{"compound": "K2CdSiS4", "space_group": "C2", "method": "r²SCAN", "mean electron mass [m_e]": 0.38}
{"compound": "PbSi2CGe2", "space_group": "No. 156", "system": "+3% biaxial strain parallel to (11-20)", "method": "r2SCAN+rVV10", "calculated band gap [eV]": 0.00}
{"compound": "CsBC", "space_group": "P-6m2", "method": "LDA", "volume [Å³/atom]": 14.2}
{"compound": "intermetallic GdCo2IrPt2", "space_group": "No. 74", "method": "PBEsol+DMFT", "largest lasting moment of a d shell in the paramagnet [μB]": 0.995, "largest instantaneous moment of a d shell [μB]": 1.677, "mass enhancement of the quasiparticles": 2.120}
{"compound": "bismuth antimonide (BiSb7)", "space_group": "No. 160", "method": "HSE06", "energy of formation [eV/atom]": 0.00}
{"compound": "Li2H6S3O", "space_group": "Cm", "method": "LDA", "remark": "doubtful: it includes the strain energy of another functional's geometry", "energy of mixing from LiH3O2 and LiH3S2 in the C2/m structure [meV/atom]": 61.81}
{"compound": "BaLuO6Br", "space_group": "No. 149", "system": "under 9 GPa", "method": "r2SCAN+D3(BJ)-ATM", "remark": "without LO-TO splitting", "top optical phonon [cm-1]": 688}
{"compound": "Ga7P5Sb2", "space_group": "No. 160", "method": "PET-OMat-S (machine-learned potential)", "shear modulus (Hill average) [GPa]": 36.96, "Young's modulus (Hill average) [GPa]": 92.39, "elastic constant C11 [GPa]": 113.9, "elastic constant C12 [GPa]": 34.95, "elastic constant C13 [GPa]": 31.23, "elastic constant C33 [GPa]": 132.0}
{"compound": "intermetallic TaVCr4Ga2", "space_group": "No. 139", "method": "PBEsol+DMFT", "largest lasting moment of a d shell in the paramagnet [μB]": 1.341, "largest instantaneous moment of a d shell [μB]": 2.411, "mass enhancement of the quasiparticles": 2.571}
{"compound": "NaHgSbO4", "space_group": "No. 82", "method": "HSE12s", "remark": "doubtful: it relaxed to a cell whose proportions differ from the given one's by over 8%", "calculated band gap [eV]": 3.11}
{"compound": "potassium lithium beryllium arsenide (KLiBe2As2)", "space_group": "No. 164", "method": "PET-MAD-S 1.6 (machine-learned potential)", "energy of formation [eV/atom]": -0.55}
{"compound": "Ag2TlPO4", "space_group": "No. 121", "system": "in the Na2TlPO4 lattice", "method": "SevenNet-l3i5+D3(BJ) (machine-learned potential)", "lowest optical phonon at the zone centre (negative if imaginary) [cm⁻¹]": -55.37}